DFT results

r2SCAN predicts that one additional B atom incorporated in an amorphous Al60Ti40 matrix (in one cell, at the most stable site, with nearby atoms Al 2.18, Al 2.23, Ti 2.34, Ti 2.38, Ti 2.41, Al 2.42, Ti 2.42, Al 2.44 Å away, without zero-point energy) (remark: not checked against measurements; a site's energy may be too low, if the glass itself settled; a most stable site has a host atom moved to another place, and a lower one may have been missed; a learned potential made the glass) has a solution energy at the most stable site (per atom, from α-rhombohedral B) of -1.02 eV.
RPBE on rescaled r2SCAN geometries predicts that an extra Ar atom in amorphous W2N (in one cell, at the most stable site, with nearby atoms N 2.49, W 2.51, N 2.59, N 2.75, N 2.85, N 2.87, W 2.94, W 3.10, W 3.12, W 3.14 Å away, without zero-point energy) (remark: not checked against measurements; a cell of the glass isn't fully settled; a most stable site has a host atom moved to another place, and a lower one may have been missed; a learned potential made the glass) has a solution energy at the most stable site (per atom, from Ar gas) of 4.52 eV.